First-principles data

- titanium monosilicide (Cmmm, #65), (010) surface plane, d_slab = 10.2 Å: DFT (LDA) E_vac − EF 3.9 eV
- ordered MoSe0.5S1.5, molybdenum-site indium (In_Mo) (next to 4 S and 2 Se) in a sheet, 25% In doping: PBE+rVV10L E_vac − EF 5.4 eV
- WTiO4 (I-4m2), (100) surface, 7.8 Å film: WC E_vac − EF 3.8 eV
- hexagonal SnPt, (10-10) surface plane, d_slab = 14.3 Å: DFT-PBE E_vac − EF 4.3 eV
- ordered Hf0.5Zr0.5Se2 (R-3m, #166), (11-20) surface plane, d_slab = 5.0 Å: DFT-PBEsol (remark: doubtful) E_vac − EF 4.8 eV
- fcc indium metal, (110) surface plane, d_slab = 9.8 Å: DFT (LDA) E_vac − EF 4.1 eV; vs lab value: In (I4/mmm): work function 4.2 eV
- ordered RuGe0.5Si0.5 (P21, #4), (100) surface plane, d_slab = 19.2 Å: DFT-PBE E_vac − EF 4.6 eV
- InSc2N3 (P21/m, #11), (100) surface plane, d_slab = 5.5 Å: DFT-PBEsol E_vac − EF 5.3 eV
- Ru2NbTi (P4/mmm, #123), (110) surface plane, d_slab = 4.3 Å: RPBE E_vac − EF 3.9 eV
- Pd3Rb2Se4 (Fddd, #70), (010) surface plane, d_slab = 5.5 Å: DFT-PBEsol E_vac − EF 3.6 eV
- SnCuO2 (P4mm, #99), ultrathin sheet, 2L: PBEsol+D3(BJ) (remark: doubtful: the k-mesh, or the interpolation on it, may be too coarse) E_vac − EF 5.0 eV
- W5Ta (P2/m, #10), (100) surface plane, d_slab = 8.2 Å: optB88-vdW E_vac − EF 4.4 eV
- scandium monogermanide (Cmcm, #63), (001) surface plane, d_slab = 16.8 Å: DFT (LDA) E_vac − EF 3.7 eV
- Ti2Hf2C3N (R-3m, #166), (11-20) surface plane, d_slab = 6.3 Å: DFT (LDA) E_vac − EF 3.4 eV
- beta-zirconium monosilicide, (110) surface plane, d_slab = 10.5 Å: DFT-PBEsol E_vac − EF 2.8 eV
- YCo2Ge2 (I4/mmm), (100) surface, 5.9 Å film: DFT-PBEsol E_vac − EF 4.2 eV
- α-Ti (P63/mmc), (11-20) surface, 8.8 Å film: DFT (LDA) E_vac − EF 3.2 eV; vs lab value: Ti (P63/mmc): work function 4.3 eV (approximate value)
- MgTi (Pm-3m, #221), (110) surface plane, d_slab = 14.1 Å: DFT-r2SCAN E_vac − EF 3.8 eV
- CdAg (P-6m2, #187), (11-20) surface plane, d_slab = 10.5 Å: DFT-PBE E_vac − EF 4.2 eV
- SnSrP, (001)-cut slab, thickness ≈ 9 Å, indices referred to the ordered cell, Si substituted for the outermost Sn: WC E_vac − EF 4.8 eV
- SnNiCuAg (F-43m, #216), (110) surface plane, d_slab = 8.9 Å: DFT (LDA) E_vac − EF 4.5 eV
- TaZrS4 (P2/m, #10), ultrathin sheet, 2L: DFT (LDA) E_vac − EF 5.6 eV
- Pb2Mo (P6422, #181), (0001) surface plane, d_slab = 7.6 Å: revPBE E_vac − EF 3.3 eV
- B2 AgSc, (110) surface plane, d_slab = 12.2 Å: rev-vdW-DF2 E_vac − EF 3.8 eV
- Cr (Im-3m), (111) surface, 8.9 Å film: r2SCAN+rVV10 E_vac − EF 4.3 eV; vs lab value: Cr (bcc, Im-3m): work function 4.6 eV
- Au2Pd (Cmcm, #63), (001) surface plane, d_slab = 6.2 Å: DFT-PBE E_vac − EF 5.2 eV
- PdCo2 (I4/mmm, #139), (110) surface plane, d_slab = 9.4 Å: DFT-PBE E_vac − EF 4.8 eV
- Mo2WSi6 (C222, #21), (001) surface plane, d_slab = 19.7 Å: DFT (LDA) E_vac − EF 4.3 eV
- ordered Zr0.5Ti0.5N (R-3m, #166), (11-20) surface plane, d_slab = 9.4 Å: DFT-PBEsol E_vac − EF 2.8 eV
- trisodium bismuthide (Fm-3m, #225), (110) surface plane, d_slab = 8.1 Å: MS2 E_vac − EF 3.6 eV
- nickel monosilicide, (001)-cut slab, thickness ~11 Å, Pt replacing the outermost Ni atoms: DFT-PBEsol E_vac − EF 4.9 eV
- CuAl2 (C2/m, #12), (001) surface plane, d_slab = 18.0 Å: r2SCAN+rVV10 E_vac − EF 4.2 eV